| compound | system | theory | remark | relative phase energy with the monoclinic film taken as zero [meV per formula unit] |
|---|---|---|---|---|
| orthorhombic antipolar ZrO<sub>2</sub> (space group No. 61, Pbca) containing strontium on 6.25% of its cation sites and charge-balancing oxygen vacancies on 3.12% of its O sites | clamped to the polar phase's (111) plane at +2% biaxial strain, in its own lowest orientation, one quasi-random Zr30Sr2O62 cell | r²SCAN | not checked against measurements | -19.3 |
| Al,Nb-codoped polar orthorhombic HfO<sub>2</sub> (Pca2₁) with 6.25% Al and 6.25% Nb on the cation sites | clamped to the polar phase's (001) plane at +2% biaxial strain, in its own lowest orientation, one quasi-random Hf28Al2Nb2O64 cell | r²SCAN | not checked against measurements | 71.0 |